Ta on Hf's site next to interstitial N in monoclinic HfO2 in P21/c (charge 0, on the O site with 3 Hf at 2.04 to 2.14 Å) was studied in r2SCAN (remark: such values missed their lab check), where its defect-induced change in the 1s binding energy of one oxygen atom 1.0 Å from the center of the defect (initial-state model, relative to the perfect crystal) equals 1.54 eV, its defect-induced change in the 1s binding energy of one oxygen atom 2.2 Å from the center of the defect (initial-state model, relative to the perfect crystal) equals -0.07 eV, its defect-induced change in the 1s binding energy of one oxygen atom 2.3 Å from the center of the defect (initial-state model, relative to the perfect crystal) equals 0.35 eV, its defect-induced change in the 1s binding energy of one oxygen atom 2.6 Å from the center of the defect (initial-state model, relative to the perfect crystal) equals 0.19 eV, its defect-induced change in the 1s binding energy of one oxygen atom 2.7 Å from the center of the defect (initial-state model, relative to the perfect crystal) equals 0.19 eV and its defect-induced change in the 1s binding energy of one oxygen atom 2.9 Å from the center of the defect (initial-state model, relative to the perfect crystal) equals 0.21 eV. Within r2SCAN, the Ta–Sr complex (Ta$_{\mathrm{Hf}}$–Sr$_{\mathrm{Hf}}$) in HfZrO$_{4}$ in Pc, no. 7 (polar o-phase, (001) planes stacked Hf/Zr/Hf/Zr, q = -1) (remark: such values missed their lab check) is found to have a defect-induced change in the 1s binding energy of one oxygen atom 1.0 Å from the center of the defect (initial-state model, relative to the perfect crystal) of 0.25 eV, a defect-induced change in the 1s binding energy of one oxygen atom 2.3 Å from the center of the defect (initial-state model, relative to the perfect crystal) of -0.49 eV, an initial-state O 1s core-level binding-energy shift relative to the perfect crystal (single atom 2.5 Å from the defect center, lower value of the 2 inequivalent sites at that distance) of -0.71 eV, an O 1s BE(defective) − BE(pristine), initial state only, single atom, higher-valued of 2 kinds of site at 2.5 Å from the defect centre of 0.17 eV, an initial-state O 1s core-level binding-energy shift relative to the perfect crystal (single atom 2.6 Å from the defect center, lower value of the 2 inequivalent sites at that distance) of -0.12 eV and an O 1s BE(defective) − BE(pristine), initial state only, single atom, higher-valued of 2 kinds of site at 2.6 Å from the defect centre of 0.22 eV. Within r2SCAN, N on O's site next to interstitial H in α-SnO in P4/nmm (charge 0) (remark: such values missed their lab check) is found to have a defect-induced change in the 1s binding energy of one oxygen atom 5.5 Å from the center of the defect (initial-state model, relative to the perfect crystal) of -0.10 eV. The Hf–Ca complex (Hf$_{\mathrm{Y}}$–Ca$_{\mathrm{Y}}$) in bixbyite Y$_{2}$O$_{3}$ (charge 0, Y position with CN 6 and d(Y–O) = 2.25–2.33 Å, plus Y position with CN 6 and d(Y–O) = 2.28 Å) was studied in r2SCAN (remark: such values missed their lab check), where its initial-state O 1s core-level binding-energy shift relative to the perfect crystal (single atom 1.4 Å from the defect center, lower value of the 2 inequivalent sites at that distance) equals 0.04 eV, its O 1s BE(defective) − BE(pristine), initial state only, single atom, higher-valued of 2 kinds of site at 1.4 Å from the defect centre equals 0.17 eV, its defect-induced change in the 1s binding energy of one oxygen atom 2.8 Å from the center of the defect (initial-state model, relative to the perfect crystal) equals -0.29 eV, its initial-state O 1s core-level binding-energy shift relative to the perfect crystal (single atom 2.9 Å from the defect center, lower value of the 2 inequivalent sites at that distance) equals 0.23 eV, its O 1s BE(defective) − BE(pristine), initial state only, single atom, higher-valued of 2 kinds of site at 2.9 Å from the defect centre equals 0.32 eV and its defect-induced change in the 1s binding energy of one oxygen atom 3.1 Å from the center of the defect (initial-state model, relative to the perfect crystal) equals -0.30 eV. Within r2SCAN, the Zn–Sn complex (Zn$_{\mathrm{Ga}}$–Sn$_{\mathrm{Ga}}$) in β-Ga$_{2}$O$_{3}$ (q = 0, 6-fold coordinated Ga site, host Ga–O bond lengths 1.94–2.07 Å) (remark: such values missed their lab check) is found to have a defect-induced change in the 1s binding energy of one oxygen atom 1.3 Å from the center of the defect (initial-state model, relative to the perfect crystal) of 0.03 eV, a defect-induced change in the 1s binding energy of one oxygen atom 1.5 Å from the center of the defect (initial-state model, relative to the perfect crystal) of 0.03 eV, a defect-induced change in the 1s binding energy of one oxygen atom 2.5 Å from the center of the defect (initial-state model, relative to the perfect crystal) of -0.42 eV, an O 1s E$_{B}$(defective) − E$_{B}$(pristine), initial state only, single atom, 3rd highest value of 3 kinds of site at 2.6 Å from the defect centre of -0.33 eV, an initial-state O 1s core-level shift (ΔBE) from pristine bulk for one atom in the shell 2.6 Å from the defect center, ranked 2nd of the shell's 3 site classes by decreasing value of 0.26 eV and an oxygen 1s initial-state core-level shift (CLS) in binding energy with respect to the pristine crystal, for the one atom with the highest value among 3 inequivalent types 2.6 Å from the center of the defect of 0.40 eV. The H–P complex (H$_{\mathrm{i}}$–P$_{\mathrm{Si}}$) in zircon-type HfSiO$_{4}$ (net charge 0 e) was studied in r2SCAN (remark: such values missed their lab check), where its initial-state O 1s core-level binding-energy shift relative to the perfect crystal (single atom 3.7 Å from the defect center, lower value of the 2 inequivalent sites at that distance) equals -0.06 eV, its O 1s BE(defective) − BE(pristine), initial state only, single atom, higher-valued of 2 kinds of site at 3.7 Å from the defect centre equals 0.01 eV, its defect-induced change in the 1s binding energy of one oxygen atom 3.8 Å from the center of the defect (initial-state model, relative to the perfect crystal) equals -0.06 eV and its defect-induced change in the 1s binding energy of one oxygen atom 4.0 Å from the center of the defect (initial-state model, relative to the perfect crystal) equals -0.12 eV. The Sc–Hf complex (Sc$_{\mathrm{Zr}}$–Hf$_{\mathrm{Zr}}$) in monoclinic ZrO$_{2}$ (net charge -1 e) was studied in r2SCAN (remark: such values missed their lab check), where its initial-state O 1s core-level binding-energy shift relative to the perfect crystal (single atom 1.4 Å from the defect center, lower value of the 2 inequivalent sites at that distance) equals -0.41 eV, its O 1s BE(defective) − BE(pristine), initial state only, single atom, higher-valued of 2 kinds of site at 1.4 Å from the defect centre equals -0.32 eV, its initial-state O 1s core-level binding-energy shift relative to the perfect crystal (single atom 2.4 Å from the defect center, lower value of the 2 inequivalent sites at that distance) equals -0.34 eV, its O 1s BE(defective) − BE(pristine), initial state only, single atom, higher-valued of 2 kinds of site at 2.4 Å from the defect centre equals -0.19 eV, its initial-state O 1s core-level binding-energy shift relative to the perfect crystal (single atom 2.9 Å from the defect center, lower value of the 2 inequivalent sites at that distance) equals -0.39 eV and its O 1s BE(defective) − BE(pristine), initial state only, single atom, higher-valued of 2 kinds of site at 2.9 Å from the defect centre equals -0.17 eV. The Sr–Si complex (Sr$_{\mathrm{La}}$–Si$_{\mathrm{La}}$) in A-type La$_{2}$O$_{3}$ (net charge 0 e) was studied in r2SCAN (remark: such values missed their lab check), where its defect-induced change in the 1s binding energy of one oxygen atom 1.2 Å from the center of the defect (initial-state model, relative to the perfect crystal) equals 0.49 eV, its defect-induced change in the 1s binding energy of one oxygen atom 1.7 Å from the center of the defect (initial-state model, relative to the perfect crystal) equals 0.38 eV, its initial-state O 1s core-level shift (CLS) in binding energy vs. pristine bulk, mean over 2 atoms 2.9 Å from the defect centre equals 0.49 eV, its initial-state O 1s core-level shift (CLS) in binding energy vs. pristine bulk, mean over 2 atoms 3.0 Å from the defect centre equals -0.15 eV, its initial-state O 1s core-level binding-energy shift relative to the perfect crystal (single atom 3.3 Å from the defect center, lower value of the 2 inequivalent sites at that distance) equals -0.10 eV and its O 1s BE(defective) − BE(pristine), initial state only, single atom, higher-valued of 2 kinds of site at 3.3 Å from the defect centre equals -0.03 eV. Within r2SCAN, Bi incorporated on the Al sublattice in rhombohedral LaAlO$_{3}$ (net charge 0 e) (remark: such values missed their lab check) is found to have an oxygen 1s initial-state chemical shift in binding energy, referenced to the perfect lattice and averaged over the 3 atoms in the lower-valued of 2 distinct sets lying 2.2 Å from the centre of the defect of -0.25 eV, an initial-state O 1s core-level binding energy shift relative to the pristine crystal, averaged over 3 atoms at 2.2 Å from the defect center (higher value of 2 inequivalent site types at that distance) of 0.07 eV and an initial-state O 1s core-level shift (CLS) in binding energy vs. pristine bulk, mean over 2 atoms 4.6 Å from the defect centre of -0.25 eV.